Calculated properties

compound & system & method & remark & Eb (positive = bound) vs. H_i at 4.9 Å depth in GaN, EF = E_CBM of GaN [eV] \\
\hline
Si on Ga's site with added H near the interface of Si3N4 on the polar faces of GaN & 3.3 Å into the GaN from interface 1, the Ga face, (0001), of GaN against Si3N4 & r2SCAN & one site in one model; not checked against measurements & 0.30 \\